According to CCSD(T)//ωB97X-D3(BJ), dissociative electron attachment to gas-phase WCl5 yielding WCl4⁻ + Cl (remark: not checked against measurements; a large triples correction) has a thermochemical threshold energy at 0 K of 0.47 eV.

According to DFT-r2SCAN, wurtzite Al0.67Sc0.33N with P on 2.08% of the anion sites (stress-free, one quasi-random Al32Sc16PN47 cell) has a longitudinal sound speed along c at open circuit of 8.86 km/s.

At the PBE0-D3(BJ)//ωB97X-D3(BJ) level, the gas-phase dissociation SiCp → Si + Cp (remark: not checked against measurements) shows a bond dissociation energy at 0 K of 3.15 eV.

According to DFT-r2SCAN, an In atom (bonded to 6 O; 3.89 Å from the defect) at an O vacancy (charge +2; the missing O was bonded to 3 In; nearest metals In at 2.1 Å, In at 2.2 Å, In at 2.3 Å, In at 3.2 Å and In at 3.3 Å) in amorphous multicomponent oxide with In, Ga and Zn cations in a mole ratio of 3:1:1 (remark: not checked against measurements; a learned potential made the glass; without the cell's charged background, about 0.2 eV higher per unit of positive charge; with the core hole its sign may differ) has an initial-state In 1s binding-energy shift (relative to its element's mean in the defect-free film) of 0.26 eV and an initial-state In 1s binding-energy shift (relative to the same atom without the defect) of 0.42 eV.